Calculated properties

| Compound | Space group | Functional | Result |
|---|---|---|---|
| Sc2 Si1 | I4/mcm, tetragonal | DFT-r2SCAN | ρ_calc 3.201 g/cc; ⟨dNN⟩ 2.811 Å; cell length a 6.657 Å; lattice constant c 5.526 Å; average of the 15 shortest interatomic distances from the Sc site 3.272 Å |
| In2Al2NSb3 | Amm2 | DFT-r2SCAN | ρ_calc 4.913 g/cc; ⟨dNN⟩ 2.348 Å; cell length a 4.396 Å; unit cell dimension b 7.170 Å; lattice constant c 14.22 Å; average of the 4 shortest interatomic distances from the Sb site 2.792 Å |
| MoVN | P3m1 | DFT-r2SCAN | ρ_calc 7.822 g/cc; ⟨dNN⟩ 2.025 Å; cell length a 2.951 Å; lattice constant c 4.530 Å; average of the 3 shortest interatomic distances from the Mo site 2.126 Å |
| ordered Rb₁.₅K₀.₅Te | P4̄m2, tetragonal | DFT-HSE06 | ρ_calc 3.005 g/cc; ⟨dNN⟩ 3.661 Å; cell length a 5.992 Å; lattice constant c 8.475 Å; average of the 8 shortest interatomic distances from the Te site 3.670 Å |